formula	symmetry	system	functional	remark	result
monoclinic HfO₂	-	(N(O)–N(O)) defect complex, charge +2, spin 1, on the O site with 3 Hf at a mean 2.08 Å and the O site with 3 Hf at a mean 2.08 Å, about C1 symmetry, nucleus: O with 4 Hf at 2.15 to 2.25 Å, 2.84 Å from the atom with the most spin	DFT-HSE06	-	isotropic ¹⁷O hyperfine coupling a -2.20 MHz; axial ¹⁷O hyperfine coupling b (A∥ = a + 2b) -1.77 MHz; net spin on the atom (in its Voronoi cell) 0.023 electrons; net s spin on the atom (in its PAW sphere) 0.001 electrons; net p spin on the atom (in its PAW sphere) 0.015 electrons
sapphire (Al₂O₃)	-	(Mg(Al)–v(Al)) defect complex, charge -1, spin 1/2, about C1 symmetry, nucleus: O with 3 Al at 1.86 to 1.92 Å, with the most spin	r²SCAN on HSE06 geometries	the ground state is unsure; in a test radical the isotropic part was over 25% off the all-electron value	isotropic ¹⁷O hyperfine coupling a -91.5 MHz; axial ¹⁷O hyperfine coupling b (A∥ = a + 2b) -111 MHz
rutile SnO₂	P4₂/mnm	N(O) center, charge +1, spin 1, about Cs symmetry, nucleus: O with 3 Sn at 2.07 to 2.08 Å, 2.73 Å from the atom with the most spin, mean of 2 alike	DD-PBE0 on HSE06 geometries	this charge is never the stable one	isotropic ¹⁷O hyperfine coupling a -4.85 MHz; axial ¹⁷O hyperfine coupling b (A∥ = a + 2b) -5.74 MHz; quadrupole coupling eQVzz/h of ¹⁷O 5.82 MHz; net spin on the atom (in its Voronoi cell) 0.060 electrons
cubic Y2O3	Ia-3	vacancy of Y, charge +1, spin 1, on the Y site with 6 O at a mean 2.28 Å, about C1 symmetry, nucleus: O with 3 Y at 2.15 to 2.26 Å, 3.29 Å from the atom with the most spin	r²SCAN on HSE06 geometries	the state is in doubt; in a test radical the isotropic part was over 25% off the all-electron value	isotropic ¹⁷O hyperfine coupling a -3.19 MHz; axial ¹⁷O hyperfine coupling b (A∥ = a + 2b) -3.69 MHz
4H-SiC	P6₃mc	(O(C)–O(C)) defect complex, 4H polytype, charge +1, spin 1/2, on the hexagonal site of C and the hexagonal site of C, about C1 symmetry, nucleus: O with 3 Si at 1.81 to 1.87 Å, part of the defect, 3.91 Å from the atom with the most spin	r²SCAN on HSE06 geometries	this charge is never the stable one; in a test radical the isotropic part was over 25% off the all-electron value	isotropic ¹⁷O hyperfine coupling a -1.13 MHz; axial ¹⁷O hyperfine coupling b (A∥ = a + 2b) -0.64 MHz
quartz (SiO₂)	P3₂21	Auᵢ center, charge +2, spin 1/2, about C2 symmetry, nucleus: O with 2 Si at 1.64 to 1.66 Å, 2.47 Å from the atom with the most spin, mean of 2 alike	DFT-HSE06	-	isotropic ¹⁷O hyperfine coupling a -30.1 MHz; axial ¹⁷O hyperfine coupling b (A∥ = a + 2b) -13.3 MHz; net spin on the atom (in its Voronoi cell) 0.074 electrons; net s spin on the atom (in its PAW sphere) 0.004 electrons; net p spin on the atom (in its PAW sphere) 0.065 electrons
tetragonal HfSiO₄	I4₁/amd	(N(O)–v(O)) defect complex, charge +2, spin 1/2, about Cs symmetry, nucleus: O with 1 Si at 1.63 Å and 2 Hf at 2.14 to 2.19 Å, 2.95 Å from the atom with the most spin, mean of 2 alike	DFT-HSE06	-	isotropic ¹⁷O hyperfine coupling a -1.42 MHz; axial ¹⁷O hyperfine coupling b (A∥ = a + 2b) -1.17 MHz; net spin on the atom (in its Voronoi cell) 0.005 electrons; net p spin on the atom (in its PAW sphere) 0.004 electrons
wurtzite ZnO	P63mc	vanadium (V, which isn't a vacancy) on Zn's site, charge +2, spin 1/2, about Cs symmetry, nucleus: O with 1 V at 1.81 Å and 3 Zn at 2.09 to 2.13 Å, 1.81 Å from the atom with the most spin, mean of 2 alike	DD-PBE0 on HSE06 geometries	-	isotropic ¹⁷O hyperfine coupling a 2.68 MHz; axial ¹⁷O hyperfine coupling b (A∥ = a + 2b) -6.08 MHz; quadrupole coupling eQVzz/h of ¹⁷O 1.28 MHz; net spin on the atom (in its Voronoi cell) 0.011 electrons
MgO	-	(v(Mg)–v(O)) defect complex, charge +1, spin 1/2, about C4v symmetry, nucleus: O with 6 Mg at 2.08 to 2.14 Å, 2.95 Å from the atom with the most spin, mean of 4 alike	PBEsol on HSE06 geometries	-	isotropic ¹⁷O hyperfine coupling a -1.33 MHz; axial ¹⁷O hyperfine coupling b (A∥ = a + 2b) -6.47 MHz; quadrupole coupling eQVzz/h of ¹⁷O -0.80 MHz; net spin on the atom (in its Voronoi cell) 0.040 electrons
monoclinic ordered Hf₀.₅Zr₀.₅O₂	Pc	(Al(Hf)–v(O)) defect complex, polar orthorhombic phase, Hf and Zr in alternate (001) planes, charge +2, spin 1/2, on the O site with 2 Hf and 2 Zr at a mean 2.19 Å, about C1 symmetry, nucleus: O with 1 Al at 1.96 Å, 1 Hf at 2.05 Å and 1 Zr at 2.19 Å, 2.39 Å from the atom with the most spin	DD-PBE0 on HSE06 geometries	-	isotropic ¹⁷O hyperfine coupling a -35.3 MHz; axial ¹⁷O hyperfine coupling b (A∥ = a + 2b) -31.1 MHz; quadrupole coupling eQVzz/h of ¹⁷O -2.22 MHz; net spin on the atom (in its Voronoi cell) 0.187 electrons
bixbyite In₂O₃	-	v(In) center, charge +2, spin 3/2, on the In site with 6 O at a mean 2.19 Å, about C2 symmetry, nucleus: O with 3 In at 2.17 to 2.27 Å, with the most spin, mean of 2 alike	DD-PBE0 on HSE06 geometries	a lower, rearranged state exists; the state is in doubt; the ground state is unsure	isotropic ¹⁷O hyperfine coupling a -15.5 MHz; axial ¹⁷O hyperfine coupling b (A∥ = a + 2b) -43.5 MHz; quadrupole coupling eQVzz/h of ¹⁷O -14.5 MHz; net spin on the atom (in its Voronoi cell) 0.907 electrons
monoclinic InGaZnO₄	P2/m	(Sn(Ga)–v(Zn)) defect complex, Ga and Zn ordered in rows, charge 0, spin 1/2, about C1 symmetry, nucleus: O with 3 In at 2.20 to 2.22 Å, with the most spin	DD-PBE0 on HSE06 geometries	this charge is never the stable one	isotropic ¹⁷O hyperfine coupling a -49.3 MHz; axial ¹⁷O hyperfine coupling b (A∥ = a + 2b) -124 MHz; quadrupole coupling eQVzz/h of ¹⁷O -13.9 MHz; net spin on the atom (in its Voronoi cell) 0.847 electrons
zircon-type ZrSiO₄	-	v(O) center, charge -1, spin 1/2, about Cs symmetry, nucleus: O with 1 Si at 1.68 Å and 2 Zr at 2.16 to 2.21 Å, 4.36 Å from the atom with the most spin	r²SCAN on HSE06 geometries	in a test radical the isotropic part was over 25% off the all-electron value	isotropic ¹⁷O hyperfine coupling a 2.68 MHz; axial ¹⁷O hyperfine coupling b (A∥ = a + 2b) 0.23 MHz
baddeleyite (ZrO₂)	-	(v(O)–Hᵢ) defect complex, charge -2, spin 1/2, on the O site with 4 Zr at a mean 2.21 Å, about C1 symmetry, nucleus: O with 4 Zr at 2.13 to 2.29 Å, 2.29 Å from the atom with the most spin	DD-PBE0 on HSE06 geometries	-	isotropic ¹⁷O hyperfine coupling a -3.52 MHz; axial ¹⁷O hyperfine coupling b (A∥ = a + 2b) -2.99 MHz; quadrupole coupling eQVzz/h of ¹⁷O -0.54 MHz; net spin on the atom (in its Voronoi cell) 0.040 electrons
anatase (TiO₂)	-	Cu(Ti) center, charge -2, spin 1/2, about C2v symmetry, nucleus: O with 2 Ti at 1.85 to 1.92 Å and 1 Cu at 1.98 Å, 1.98 Å from the atom with the most spin, mean of 2 alike	DD-PBE0 on HSE06 geometries	-	isotropic ¹⁷O hyperfine coupling a -39.1 MHz; axial ¹⁷O hyperfine coupling b (A∥ = a + 2b) -7.59 MHz; quadrupole coupling eQVzz/h of ¹⁷O -1.90 MHz; net spin on the atom (in its Voronoi cell) 0.043 electrons
hexagonal La₂O₃	P3̄m1	(Hᵢ–Hᵢ) defect complex, charge -1, spin 1/2, about C2 symmetry, nucleus: O with 4 La at 2.35 to 2.47 Å and 1 H at 2.46 Å, 2.46 Å from the atom with the most spin, mean of 2 alike	DFT-HSE06	this charge is never the stable one	isotropic ¹⁷O hyperfine coupling a -12.5 MHz; axial ¹⁷O hyperfine coupling b (A∥ = a + 2b) -9.85 MHz; quadrupole coupling eQVzz/h of ¹⁷O 0.44 MHz; field-gradient asymmetry η 0.89; net spin on the atom (in its Voronoi cell) 0.055 electrons; net s spin on the atom (in its PAW sphere) 0.002 electrons
monoclinic Ga₂O₃	-	Gaᵢ center, charge +2, spin 1/2, about Cs symmetry, nucleus: O with 3 Ga at 1.85 to 1.98 Å, 2.94 Å from the atom with the most spin, mean of 2 alike	PBEsol on HSE06 geometries	this charge is never the stable one	isotropic ¹⁷O hyperfine coupling a -81.0 MHz; axial ¹⁷O hyperfine coupling b (A∥ = a + 2b) -11.0 MHz; quadrupole coupling eQVzz/h of ¹⁷O 5.73 MHz; net spin on the atom (in its Voronoi cell) 0.078 electrons